PBEsol predicts that the neutral point defect H_i in hcp magnesium metal (#194) (36-atom cell, from the pure elements) has a defect formation energy of 0.0 eV.
PBEsol+DMFT predicts that GaVO4 (P2/c) has a max. long-lived d moment (PM state) of 0.000 μB and a largest instantaneous d-shell moment m_inst of 1.444 μB.
HSE06 gives BeCd3S2Te2 (#6) a calculated electronic band gap of 1.3 eV.
r²SCAN gives the point defect Ni_Pd (site 3 of 4) in keithconnite (Pd20Te7) (1 in 20) a length of lattice vector a of 11.94 angstrom, a lattice constant c of 11.25 angstrom, an average nearest-neighbor distance at the 10-coordinate dopant site of 2.815 angstrom and a change in cell volume per atom of -0.826 %.
PBEsol gives Ta2Ba3NaO9 (#164) a density of states within about 0.4 eV of the Fermi energy of 0.645 states/eV per atom.
r²SCAN+D3(BJ)-ATM predicts that Ga2SiS (#122) has an atomic volume of 21 Å³ per atom.
HSE12 predicts that CuLaS2 (11-20) (#156) (8.1 Å film) has a calculated electronic band gap of 2.9 eV.
HSE06 predicts that InLiSi2O6 pyroxene (001) (5.1 Å film) has an electron affinity of 4.1 eV.
r²SCAN+rVV10 gives a sheet of Zr2TiMoSe8 (C2/m) (2 layers) a density of states within about 0.2 eV of the Fermi energy of 0.496 states/eV per atom.
MACE-MPA-0 (machine-learned potential) predicts that CoNbGe (#186) has a softest optical mode frequency at q = 0 (negative if unstable) of 130.0 cm^-1.
PBEsol gives PtPd8As2 (C2/m) a calculated electronic band gap of 0.0 eV.
vdW-DF2 predicts that a sheet of WNbTe4 (#8) (1 layer) (remark: doubtful: it includes the strain energy of another functional's geometry) has an enthalpy of formation of 0.1 eV atom⁻¹.
vdW-DF-cx predicts that CuPdAu10 (C2/m) has a density of states within about 0.4 eV of the Fermi energy of 0.311 states/eV per atom.
r²SCAN gives the (11-20) surface of K6O2Se (P-31m) (13.8 Å film) a calculated lowest direct band-gap energy E_dir of 1.080 eV.
HSE06 predicts that the neutral point defect Sc_i in Sc4GeSe3 (#139) (32-atom cell) has a density of states within about 0.4 eV of the Fermi energy of 0.355 states/eV per atom.
LDA gives the neutral point defect C_Ni in NiCo2ScC (#123) (30-atom cell, from the pure elements) (remark: doubtful: it includes the strain energy of another functional's geometry) a defect formation energy of 1.6 eV.